GW (G₀W₀@HSE06) run on lead nickel bromide PbNi2Br6 (P-31m, #162) finished: calculated bandgap energy = 4.6 eV
PBEsol0 run on lead mercury zinc telluride PbHg2ZnTe4 (R3m, #160) (remark: doubtful: differences from other cells or methods may come from unequal k-meshes, smearings or other settings) finished: calculated bandgap energy = 1.5 eV
HSE run on CdGe4Se5 (I4/mmm) (remark: doubtful: the k-points may have missed a band edge, or a crossing of bands) finished: calculated bandgap energy = 0.4 eV
DFT-LDA run on Mg-In compound MgIn3 (Pm-3m, #221) finished: calculated bandgap energy = 0.0 eV
LDA+SOC run on Co2Pd2Ni3 (C2/m) finished: calculated bandgap energy = 0.0 eV
vdW-DF-cx run on Ti-Ni-Zn compound Ti2Ni2Zn3 (C2/m, #12) finished: calculated bandgap energy = 0.0 eV
HISS+SOC run on Ag-In-Sn compound AgInSn (C2/m, #12) finished: calculated bandgap energy = 0.0 eV
r²SCAN run on In3Al3As4P2 (Cm, #8), under 1.5 GPa finished: calculated bandgap energy = 1.5 eV
r²SCAN run on Ti-Ta-Fe compound Ti2TaFe (I4/mmm, #139) finished: calculated bandgap energy = 0.0 eV
HSE run on Y6LuGaO (F-43m) finished: calculated bandgap energy = 0.0 eV
HSE06+D3(BJ) run on C6H10O3 (P32, #145), under 8 GPa finished: calculated bandgap energy = 6.1 eV
SCAN run on B2NP (Pmn21) finished: calculated bandgap energy = 0.6 eV